Computed values

the RhIn$_4$(001) surface in P4/mmm (6.0 Å thick film) was studied in r2SCAN+rVV10, where its density of states within about 0.2 eV of the Fermi level equals 0.881 states/eV per atom.

Within HISS, a neutral Au-on-Sc antisite (14-fold site) in Sc3CoAu2 in P4/mmm (24-atom cell) is found to have a density of states within about 0.4 eV of the Fermi level of 0.371 states/eV per atom, a spin polarisation near the Fermi level of 16.71 %, a net spin moment of the cell of 1.542 μB and a largest spin moment on one atom of 1.682 μB.

Within LDA, the Ti$_4$FePd$_3$(110) surface in P4/mmm (10.0 Å thick film) is found to have a density of states within about 0.2 eV of the Fermi level of 1.067 states/eV per atom.

Within HSEsol, a (100) film of YPd2Si2 (about 8 Å thick) is found to have a theoretical band gap of 0.00 eV.

Within PBEsol, P substituting for Zn in ZnWO4 in P2/c (1 in 8) is found to have a net spin moment of the cell of 1 μB.

KAuTe$_2$ in P4/mbm was studied in PET-OMAD-S (machine-learned potential), where its lowest optical phonon at the zone centre (negative if imaginary) equals 13.10 cm⁻¹.

The (10-10) surface of V5Cr in P63/mmc (8.5 Å film) was studied in HSE06, where its work function equals 4.12 eV.

Within MACE-MPA-0 (machine-learned potential), the Ga$_2$BAs$_3$(100) surface in I$\bar{4}$m2 (5.6 Å thick film) is found to have a surface energy of 0.51 J/m2.

Within r2SCAN+rVV10, FeWO$_4$Cl in P4/nmm (remark: not the ground state) is found to have a hole mass (harmonic mean over directions) of 2.888 m_e and a largest spin moment on one atom of 3.978 μB.

HfPtSe$_3$Te in Cm was studied in rVV10, where its formation energy equals -0.69 eV/atom.

Phosphorus replacing antimony in ordered AlAs$_{0.75}$Sb$_{0.25}$ in Amm2 (1 of 4 replaced) was studied in LDA, where its theoretical widest gap near the Fermi level equals 0.897 eV and its theoretical gap between filled and empty levels equals 0.897 eV.

The (0001) surface of UPt3 in P63/mmc (9.9 Å film) was studied in rVV10, where its density of states within about 0.2 eV of the Fermi level equals 1.315 states/eV per atom, its spin polarisation near the Fermi level equals 78.16 % and its largest spin moment on one atom equals 1.831 μB.

Within r2SCAN, a neutral carbon interstitial defect in Sc$_4$Ru$_3$Co in I4/mmm (32 atoms/cell) (remark: doubtful) is found to have a density of states within about 0.4 eV of the Fermi level of 0.619 states/eV per atom.

Within LDA, β′-Mg$_9$Si$_5$ (remark: doubtful: it includes the strain energy of another functional's geometry) is found to have a formation energy of -0.14 eV/atom.

Within LDA, Ni$_2$AsSe$_2$ in P6$_3$/mmc (remark: doubtful: it includes the strain energy of another functional's geometry) is found to have a formation energy of -0.27 eV/atom.

Within HSE06, mercury replacing aluminum in fluorite-type PtAl$_2$ in Fm$\bar{3}$m (1 of 16 replaced) (remark: doubtful: it includes the strain energy of another functional's geometry) is found to have a substitution energy of 1.79 eV.

Within HSE06, the Cu$_3$In(0001) surface in P6$_3$/mmc (4.3 Å thick film) (remark: doubtful) is found to have a work function of 4.34 eV.

Within HISS, Ta$_2$NbSe$_6$H$_3$ in Cm (remark: doubtful: it includes the strain energy of another functional's geometry) is found to have an energy of mixing from TaSe2H and NbSe2H in the R3m structure of -0.498 meV/atom.

Within vdW-DF3-opt2, the MgRhCoSi(110) surface in F$\bar{4}$3m (4.1 Å thick film) (remark: doubtful: it includes the strain energy of another functional's geometry) is found to have a surface energy of 1.51 J/m2.

Within HSE06, the Ru$_4$NiSi$_5$(100) surface in C2/m (5.9 Å thick film) (remark: doubtful: it includes the strain energy of another functional's geometry) is found to have a surface energy of 1.82 J/m2.

Within r2SCAN+D4, a neutral nitrogen monovacancy (site 6 of 7) in Al$_8$N$_7$P in Cm (32 atoms/cell) is found to have a net spin moment of the cell of 1 μB and a largest spin moment on one atom of 0.063 μB.

A neutral Al-on-Ti antisite (next to 10 Al and 2 Ti) in Ti3Al7 in P-1 (30-atom cell, Al-rich) was studied in LDA (remark: doubtful: it includes the strain energy of another functional's geometry), where its formation energy equals 0.01 eV.

Within WC, chlorine replacing sulfur (site 2 of 4) in a sheet of ordered Hf$_{0.8}$Zr$_{0.2}$S$_{1.6}$Te$_{0.4}$ (1 of 24 replaced) is found to have a work function of 5.06 eV.

Within SevenNet-l3i5 (machine-learned potential), W$_3$PN$_2$ in P$\bar{6}$2c (remark: doubtful: the cell and its end members may not have kept one structure) is found to have an energy of mixing from WN and WP in the P-6m2 structure of 177.0 meV/atom.